compound, symmetry, system, theory, remark, result
BaAgTeF, "P4/nmm, no. 129", vanadium incorporated on the silver sublattice, DFT-HSE06, -, ε(2+/+) − E_v 0.07 eV; E_c − ε(2+/+) 2.45 eV; ε(+/0) − E_v 1.39 eV; E_c − ε(+/0) 1.13 eV; ε(0/-) − E_v 2.34 eV; E_c − ε(0/-) 0.18 eV
scandium(III) selenite (Sc₂(SeO₃)₃), "P6₃/m, no. 176", interstitial oxygen (Oᵢ), DFT-HSE06, -, ε(0/2-) − E_v 4.03 eV; E_c − ε(0/2-) 1.68 eV
Mg₂Cd₂TeSe₃, "C2, no. 5", magnesium vacancy (V_Mg), DFT-HSE06, further charges may be stable, ε(2+/0) − E_v 0.73 eV; E_c − ε(2+/0) 1.66 eV; ε(0/-) − E_v 1.14 eV; E_c − ε(0/-) 1.25 eV; ε(-/2-) − E_v 1.16 eV; E_c − ε(-/2-) 1.23 eV
Bi₃In₄S₁₀, "P1̄, no. 2", "fluorine incorporated on the sulfur sublattice (F_S), site 2i at 0.38 0.46 0.67", DFT-HSE06, further charges may be stable, ε(+/-) − E_v 1.51 eV; E_c − ε(+/-) 0.07 eV
2H-molybdenum(IV) sulfide, "P6₃/mmc, no. 194", yttrium incorporated on the molybdenum sublattice (Y_Mo), DD-RSH-CAM, further charges may be stable, ε(0/-) − E_v 0.14 eV; E_c − ε(0/-) 1.34 eV
ScAlCO, "P6₃mc, no. 186", magnesium incorporated on the scandium sublattice (Mg_Sc), r2SCAN with HSE06 band edges, -, ε(0/-) − E_v 0.05 eV; E_c − ε(0/-) 2.12 eV
Ge₃Si₁₃, "P1, no. 1", "indium incorporated on the germanium sublattice (In_Ge), site 1a at 0.5 0.82 0.06", r2SCAN with HSE06 band edges, -, ε(0/-) − E_v 0.08 eV; E_c − ε(0/-) 1.03 eV
SrCaF₄, "R3̄m, no. 166", strontium vacancy (V_Sr), r2SCAN with HSE06 band edges, further charges may be stable, ε(+/0) − E_v 1.09 eV; E_c − ε(+/0) 7.95 eV; ε(0/-) − E_v 1.57 eV; E_c − ε(0/-) 7.47 eV; ε(-/2-) − E_v 1.85 eV; E_c − ε(-/2-) 7.19 eV
K₂MgH₄, "I4/mmm, no. 139", magnesium-on-potassium antisite (Mg_K), DFT-HSE06, -, ε(+/0) − E_v 3.35 eV; E_c − ε(+/0) 1.16 eV; ε(0/-) − E_v 3.47 eV; E_c − ε(0/-) 1.04 eV
AgMg₂AlSe₄, "I4̄2m, no. 121", magnesium vacancy (V_Mg), r2SCAN+rVV10 with HSE06 band edges, further charges may be stable, ε(-/2-) − E_v 1.48 eV; E_c − ε(-/2-) 1.43 eV
SrCa₄P₈, "C2/m, no. 12", "phosphorus vacancy (V_P), site 4i at 0.45 0 0.34", r2SCAN with HSE06 band edges, -, ε(+/0) − E_v 1.84 eV; E_c − ε(+/0) 0.03 eV
SrGa2Si2O8, P21/c, "F on O's site, site 4e at 0.27 0.64 0.01", r2SCAN with HSE06 band edges, -, ε(+/-) − E_v 4.42 eV; E_c − ε(+/-) 1.55 eV
indium gallium zinc oxide (InGaZnO₄), "P2/m, no. 10", "zinc divacancy (V_Zn–V_Zn), an ordered alloy", DFT-r2SCAN, v_Zn–v_Zn(-4) may not be converged; v_Zn–v_Zn can rearrange into a lower defect, ε(3-/4-) − E_v 1.39 eV
monoclinic InSe, C2/m, Se vacancy, r2SCAN+rVV10 with HSE06 band edges, -, ε(2+/0) − E_v 0.55 eV; E_c − ε(2+/0) 1.03 eV
wadsleyite (dimagnesium silicate), -, "oxygen vacancy (V_O), site 4e at 0 0.25 0.78", r2SCAN with HSE06 band edges, further charges may be stable, ε(2+/+) − E_v 2.76 eV; E_c − ε(2+/+) 3.87 eV; ε(+/0) − E_v 4.28 eV; E_c − ε(+/0) 2.35 eV
Ba₂BN₂F, "Pnma, no. 62", "carbon incorporated on the nitrogen sublattice (C_N), site 4c at 0.31 0.25 0.74", DD-RSH-CAM, -, ε(+/0) − E_v 1.57 eV; E_c − ε(+/0) 3.27 eV; ε(0/-) − E_v 2.37 eV; E_c − ε(0/-) 2.47 eV